First-principles data

compound & symmetry & theory & result \\
\hline
Zr$_3$Ru$_4$Al & Pmmm, no. 47 & r2SCAN & mean Bader atomic volume of zirconium 12.5 Å3; mean Bader atomic volume of ruthenium 21.3 Å3; mean Bader atomic volume of aluminum 7.9 Å3 \\
Hf$_2$NbPt & P4/mmm, no. 123 & r2SCAN & mean Bader atomic volume of hafnium 15.3 Å3; mean Bader atomic volume of niobium 20.6 Å3; mean Bader atomic volume of platinum 24.1 Å3 \\
AsP & P-3m1, no. 164 & r²SCAN+rVV10 & mean Bader atomic volume of arsenic 23.9 Å3; mean Bader atomic volume of phosphorus 23.2 Å3 \\
SrRhGe2Si & I4mm & r2SCAN & mean Bader atomic volume of strontium 17.6 Å3; mean Bader atomic volume of rhodium 21.6 Å3; mean Bader atomic volume of germanium 19.3 Å3; mean Bader atomic volume of silicon 19.3 Å3 \\
Nd$_3$Ni$_{13}$B$_2$ & P6/mmm, no. 191 & r2SCAN & mean Bader atomic volume of neodymium 17.4 Å3; mean Bader atomic volume of nickel 12.8 Å3; mean Bader atomic volume of boron 7.8 Å3 \\
C$_{16}$H$_9$ClF$_3$N$_3$O$_2$ & Pc, no. 7 & r²SCAN+rVV10 & mean Bader atomic volume of carbon 9.3 Å3; mean Bader atomic volume of hydrogen 6.0 Å3; mean Bader atomic volume of oxygen 15.0 Å3; mean Bader atomic volume of nitrogen 14.8 Å3; mean Bader atomic volume of chlorine 31.0 Å3; mean Bader atomic volume of fluorine 15.3 Å3 \\
CaPtSn$_3$ & I4mm, no. 107 & r2SCAN & mean Bader atomic volume of calcium 16.4 Å3; mean Bader atomic volume of platinum 29.4 Å3; mean Bader atomic volume of tin 27.3 Å3 \\
Ca$_3$Zn$_4$Al$_7$ & C2/m, no. 12 & r2SCAN & mean Bader atomic volume of calcium 13.8 Å3; mean Bader atomic volume of zinc 24.6 Å3; mean Bader atomic volume of aluminum 18.2 Å3 \\
Ga$_2$Pd$_2$Sm & I4/mmm & r2SCAN & mean Bader atomic volume of samarium 19.3 Å3; mean Bader atomic volume of palladium 20.3 Å3; mean Bader atomic volume of gallium 16.6 Å3 \\
LaFe2Al8 & Pbam & r2SCAN & mean Bader atomic volume of lanthanum 22.2 Å3; mean Bader atomic volume of iron 29.6 Å3; mean Bader atomic volume of aluminum 12.7 Å3 \\
Bi3InS6 & P21/m & r²SCAN+rVV10 & mean Bader atomic volume of bismuth 23.2 Å3; mean Bader atomic volume of indium 15.1 Å3; mean Bader atomic volume of sulfur 26.8 Å3 \\
LaRu$_2$PN & Cmcm, no. 63 & r2SCAN & mean Bader atomic volume of lanthanum 18.6 Å3; mean Bader atomic volume of ruthenium 15.5 Å3; mean Bader atomic volume of phosphorus 15.2 Å3; mean Bader atomic volume of nitrogen 11.2 Å3 \\
Hf5Ge2Sb2 & Cmce & r2SCAN & mean Bader atomic volume of hafnium 15.9 Å3; mean Bader atomic volume of germanium 22.4 Å3; mean Bader atomic volume of antimony 30.7 Å3 \\
Ti4VB6 & Cmmm & r2SCAN & mean Bader atomic volume of titanium 9.6 Å3; mean Bader atomic volume of vanadium 8.7 Å3; mean Bader atomic volume of boron 10.0 Å3 \\
LaMnAl$_4$ & Cmcm, no. 63 & r2SCAN & mean Bader atomic volume of lanthanum 22.4 Å3; mean Bader atomic volume of manganese 21.9 Å3; mean Bader atomic volume of aluminum 18.2 Å3 \\
CuIrS2 & R-3m & r2SCAN & mean Bader atomic volume of copper 20.3 Å3; mean Bader atomic volume of iridium 15.8 Å3; mean Bader atomic volume of sulfur 18.7 Å3 \\
ScMn$_2$Ni$_9$ & P4/mmm, no. 123 & r2SCAN & mean Bader atomic volume of scandium 9.2 Å3; mean Bader atomic volume of manganese 10.1 Å3; mean Bader atomic volume of nickel 12.2 Å3 \\
FePt2 & Cmcm & r2SCAN & mean Bader atomic volume of iron 9.8 Å3; mean Bader atomic volume of platinum 16.9 Å3 \\
La$_3$NpO$_4$Cl$_4$ & P4mm, no. 99 & r²SCAN+U & mean Bader atomic volume of lanthanum 19.0 Å3; mean Bader atomic volume of neptunium 19.4 Å3; mean Bader atomic volume of oxygen 12.7 Å3; mean Bader atomic volume of chlorine 26.5 Å3 \\
FrEuO2 & P63/mmc & r2SCAN & mean Bader atomic volume of francium 32.1 Å3; mean Bader atomic volume of europium 16.2 Å3; mean Bader atomic volume of oxygen 16.1 Å3 \\
Sr$_7$Zr(BO$_3$)$_6$ & R-3, no. 148 & r2SCAN & mean Bader atomic volume of strontium 17.0 Å3; mean Bader atomic volume of zirconium 9.8 Å3; mean Bader atomic volume of boron 1.6 Å3; mean Bader atomic volume of oxygen 16.0 Å3 \\
La$_3$Ru$_4$P$_4$ & Immm, no. 71 & r2SCAN & mean Bader atomic volume of lanthanum 20.1 Å3; mean Bader atomic volume of ruthenium 18.4 Å3; mean Bader atomic volume of phosphorus 17.6 Å3 \\
Ti$_2$O$_2$(PO$_4$) & C2/m, no. 12 & r²SCAN+U & mean Bader atomic volume of titanium 9.6 Å3; mean Bader atomic volume of phosphorus 2.8 Å3; mean Bader atomic volume of oxygen 19.7 Å3 \\
HgBiAs & P3m1, no. 156 & r²SCAN+rVV10 & mean Bader atomic volume of mercury 28.6 Å3; mean Bader atomic volume of bismuth 28.2 Å3; mean Bader atomic volume of arsenic 25.4 Å3 \\